Simulation summary

At the hybrid DFT (HSE06) level, an As atom occupying a Se lattice site (AsSe) in Ga₂SeTe₂ (Cc) (1 in every 6 substituted) (remark: doubtful: it includes the strain energy of another functional's geometry) shows an energy of substitution of 1.54 eV.
At the r2SCAN+SOC level, a Mg atom occupying a Ca lattice site (MgCa) in CaTi₂O₄ (calcium titanium oxide) (Cmcm) (1 in every 6 substituted) (remark: doubtful: it includes the strain energy of another functional's geometry) shows an energy of substitution of 1.48 eV.
According to PET-OMAD-S (machine-learned potential), a Na atom occupying a Cu lattice site (NaCu) in intermetallic Au₃Cu (Pm3̄m) (1 in every 8 substituted) has an energy of substitution of -0.38 eV.
At the DFT-PBEsol level, a Li atom occupying a Mg lattice site (LiMg) in intermetallic Mg₄Co (I4/m) (1 in every 20 substituted) shows an energy of substitution of 0.23 eV.
According to PET-OMat-S (machine-learned potential), a Ge atom occupying an As lattice site (GeAs) (site 1 of 2) in La₅As₄Sb (Immm) (1 in every 12 substituted) has an energy of substitution of 1.88 eV.
According to DFT (r2SCAN), Ga substituting for Ta in θ-TaN (P-6m2) (1 in 18) has an energy of substitution of 4.58 eV.
According to hybrid DFT (HSE06), a La atom occupying an Y lattice site (LaY) in intermetallic YCu₃Al₂ (Cmcm) (1 in every 4 substituted) has an energy of substitution of -0.19 eV.
At the DFT (LDA) level, a Ni atom occupying a Co lattice site (NiCo) in intermetallic Sc₃CoIn (P6₃/mmc) (1 in every 6 substituted) (remark: doubtful: it includes the strain energy of another functional's geometry) shows an energy of substitution of -0.04 eV.